Computed values

Calculations on HfScIn (P4/nmm, no. 129) with GGA-PBEsol yield a formation enthalpy of -0.23 eV/atom.

Calculations on NiPdO2 (I4122) with GGA-PBEsol yield a K0 of 195 GPa.